Calculated properties

monoclinic C2H5N4Cl [P2_1, monoclinic] was studied in r²SCAN+rVV10, where its conduction-band effective mass equals 4.30 m₀. Within r²SCAN+rVV10, tetragonal mercury gallium aluminum telluride (HgGaAlTe4) [I-4, tetragonal] is found to have a conduction-band effective mass of 0.30 m₀. triclinic Ag10Si4O13 [P-1, triclinic] was studied in r2SCAN, where its conduction-band effective mass equals 0.52 m₀. Within r²SCAN+U, rhombohedral W2MnLa2Ra2O12 [R-3m, rhombohedral] is found to have a conduction-band effective mass of 2.60 m₀. orthorhombic PdFr2Po2 [Immm, orthorhombic] was studied in r²SCAN+rVV10, where its conduction-band effective mass equals 0.52 m₀. IrTlPbH6 [P3m1] was studied in r2SCAN, where its conduction-band effective mass equals 0.91 m₀. Within r²SCAN+U+rVV10, trigonal rubidium magnesium molybdenum chloride (RbMgMoCl6) [P312, trigonal] is found to have a conduction-band effective mass of 6.90 m₀. rutile magnesium fluoride was studied in r2SCAN, where its conduction-band effective mass equals 0.54 m₀. Within r²SCAN+rVV10, CrO3 [Amm2] is found to have a conduction-band effective mass of 1.80 m₀. Within r2SCAN, orthorhombic Am2(CO3)2(C2O4)·2H2O [Amm2, orthorhombic] is found to have a conduction-band effective mass of 9.10 m₀. Within r²SCAN+rVV10, monoclinic barium bismuth oxide (Ba4Bi2O) [P2_1/m, monoclinic] is found to have a conduction-band effective mass of 0.28 m₀. Within r²SCAN+rVV10, C9H8N2O2S [P21] is found to have a conduction-band effective mass of 3.30 m₀.